When Sr4OBr6 in P63mc is calculated with r²SCAN and r²SCAN+rVV10, the highest polar longitudinal optical phonon frequency is 396 cm⁻¹.